First-principles data

formula, system, functional, remark, "binding energy of the defect to the domain wall, positive for attraction [eV]", absolute difference in defect energy between the two domains [eV]
Y_Hf at the 180° domain wall on (110) in polar orthorhombic Hf0.5Zr0.5O2 (space group Pca2_1), "with the tetragonal pattern reversed and the polar layers in register, cations ordered in planes that alternate along c, charge -1, defect at (0.5, 0.5, 0) of the non-polar parent's cell, one defect per 74 Å² of wall", PBEsol on r2SCAN+rVV10 geometries, "not checked against measurements; uncorrected for its images' field, which can attract the wall", 0.091, 0.000
Y in place of Hf at the 180° domain wall on (100) in polar orthorhombic (Pca21) HfO2, "with the tetragonal pattern reversed and the polar layers in register, charge -1, defect at (0, 0, 0) of the non-polar parent's cell, one defect per 51 Å² of wall", PBEsol on r2SCAN+rVV10 geometries, "not checked against measurements; uncorrected for its images' field, which can attract the wall", 0.126, 0.002
O vacancy at the 180° domain boundary on the (010) plane in polar Pca2₁ HfO2, "with the tetragonal pattern reversed and the polar layers in register, which is locally Pbca, at +1% biaxial strain across the polar axis, charge 0, defect at (0.25, 0.75, 0.25) of the non-polar parent's cell, 3-fold O site, one defect per 53 Å² of wall", PBEsol on r2SCAN+rVV10 geometries, not checked against measurements, 0.013, 0.000
a vacancy of O at the 180° domain wall on (100) in polar orthorhombic (Pca21) Hf0.5Zr0.5O2, "with the tetragonal pattern reversed and the polar layers in register, cations ordered in planes that alternate along c, charge 0, defect at (0.25, 0.25, 0.25) of the non-polar parent's cell, 4-fold O site, one defect per 51 Å² of wall", r2SCAN+rVV10, not checked against measurements, 0.095, 0.028